First-principles data

With HSE06 on r2SCAN geometries, we obtain for glide by [010] on the (-201) slip plane of Ga₂O₃ [C2/m] (between atomic planes 1.07 Å apart, axes b < c < a) (remark: not checked against measurements) a unstable stacking fault energy (also relaxed sideways) of 811 mJ/m². Calculations on the ZrN/GaN/ZrN stack in short circuit ((0001)-oriented wurtzite film, N-terminated (111) electrodes) (8 cation planes thick, rock-salt ZrN strained to fit the film, abrupt single-domain model) with r2SCAN+rVV10 (remark: not checked against measurements; carriers spilled into the film in r2SCAN+rVV10, so barriers and fields reflect a pinned band edge, not the interface) yield an out-of-plane electric field in the film (negative if it opposes the polarization) of 6.4 MV/cm. With RPBE on rescaled r2SCAN geometries, we obtain for N bound to the Ti vacancy in TiSi₂ [Fddd] (N next to 2 Si) (remark: not checked against measurements) a binding energy of interstitial N to the vacancy (positive if they attract, without zero-point energy) of 0.65 eV and a binding energy of interstitial N to the vacancy (positive if they attract, with zero-point energy from r2SCAN) of 0.66 eV. With ωB97M-V/SMD//B3LYP-D4, we obtain for the second transition state in the aqueous oxidation of the Si-Sn bond of SiF3-SnH3 (a cluster model of SiGeSn) by H2O2 (3 further explicit waters, etchant at 1 mol/L, multistep oxidation; at this point: Sn-O forms, Si-Sn breaks, O-O breaks and H transfer) a Si-Sn Wiberg bond order (bond to the leaving group) of 0.84, an intrinsic atomic orbital charge on the central Si of 1.63 e and an intrinsic atomic orbital charge on the leaving Sn of 0.38 e.